DFT results

r2SCAN predicts that VTaLi₂O₆ in #148 (remark: doubtful) has a hole effective mass (harmonic mean over directions) of 1.887 m0.
PBE gives SnTi₃O₈ in #12 (+1.2% biaxial strain in the (001) plane) a hole effective mass (harmonic mean over directions) of 2.398 m0.
PBEsol+D3(BJ) predicts that rock-salt silver chloride (+0.5% biaxial strain in the (001) plane) has a hole effective mass (harmonic mean over directions) of 0.632 m0, an E_strain of 0.341 meV atom⁻¹ and a mean in-plane stress σ∥ (positive = tensile) of 0.531 GPa.
GLLB-SC gives zabuyelite (lithium carbonate) in #15 (-2.25% biaxial strain in the (100) plane, other dimensions held) (remark: doubtful) a hole effective mass (harmonic mean over directions) of 6.862 m0.
PBEsol predicts that ordered Ge₀.₇Si₀.₃ in #160 has a hole effective mass (harmonic mean over directions) of 0.072 m0.
PBEsol+U gives ordered Hf₀.₂₅Zr₀.₅Ti₀.₂₅O₂ in #115 (remark: doubtful) a hole effective mass (harmonic mean over directions) of 1.181 m0.
r2SCAN gives Na3LiZn2S4 in Imm2 (remark: doubtful) a hole effective mass (harmonic mean over directions) of 1.179 m0.
PBE+D3(BJ) gives Al4TeSe2S in P3m1 (on the lattice of Ga4TeSe2S) a hole effective mass (harmonic mean over directions) of 0.330 m0.
LDA gives W2SeTe3 in P-6m2 (P3m1 order with 15% unlike pairs) a hole effective mass (harmonic mean over directions) of 0.553 m0.
PBEsol gives HgPb₂STe₂ in #156 a hole effective mass (harmonic mean over directions) of 0.175 m0.
RPBE predicts that CdZn2S3 in P3m1 (-1.2% uniaxial strain along [1-100]) has a hole effective mass (harmonic mean over directions) of 0.546 m0.
LDA predicts that zinc metastannate in #161 (+3% biaxial strain in the (0001) plane) (remark: doubtful) has a hole effective mass (harmonic mean over directions) of 3.068 m0.
Measurements on unstrained SiC (4H, P63mc) find a hole mass of 1 m_e (300 K). GLLB-SC predicts that 4H-silicon carbide in #186 (+1% biaxial strain in the (0001) plane) has a hole effective mass (harmonic mean over directions) of 0.596 m0.
RPBE gives Zr₂PbCaO₆ in #38 (at 4 GPa) a hole effective mass (harmonic mean over directions) of 0.599 m0.
GFN1-xTB (tight binding) predicts that ordered Ge₀.₅Si₂.₅N₄ in #6 (-2.25% biaxial strain in the (100) plane, other dimensions held) has a hole effective mass (harmonic mean over directions) of 1.795 m0, an E_strain of 16.74 meV atom⁻¹ and a mean in-plane stress σ∥ (positive = tensile) of -10.81 GPa.
PBE gives NbLi₇O₆ in #146 (+2% biaxial strain in the (0001) plane) a hole effective mass (harmonic mean over directions) of 1.221 m0.
PBEsol gives La₂K₂SiC₃O₁₂ in #6 (remark: doubtful) a hole effective mass (harmonic mean over directions) of 2.401 m0.
PBE+D3 gives Sn3SSe5 in R3 a hole effective mass (harmonic mean over directions) of 0.594 m0.
r2SCAN predicts that Al₃P₂As in #8 has a hole effective mass (harmonic mean over directions) of 0.423 m0.
LDA gives SnZrS₄ in #82 (remark: doubtful) a hole effective mass (harmonic mean over directions) of 0.887 m0.
LDA predicts that ScB5N6 in Amm2 has a hole effective mass (harmonic mean over directions) of 1.393 m0.
PBEsol predicts that ordered Cd₀.₂₅Mg₀.₅Zn₀.₂₅O in #6 has a hole effective mass (harmonic mean over directions) of 1.027 m0.
PBEsol gives Ge6SeTe5 in Cm (+2% biaxial strain in the (001) plane) (remark: doubtful: the gap is so narrow that the bands may be inverted) a hole effective mass (harmonic mean over directions) of 0.163 m0.
optB88-vdW predicts that In2Al3P2As3 in R3m has a hole effective mass (harmonic mean over directions) of 0.199 m0.